DFT results

rutile GeO2 (P4_2/mnm, #136), N_O–N_O center, charge 0, spin 1, about C2h symmetry, nucleus: Ge with 5 O at 1.88 to 1.89 Å and 1 N at 1.94 Å, 1.94 Å from the atom with the most spin, mean of 2 alike | r²SCAN on HSE06 geometries | quadrupole coupling eQVzz/h of ⁷³Ge: -14.7 MHz | net spin on the atom (in its Voronoi cell): -0.009 electrons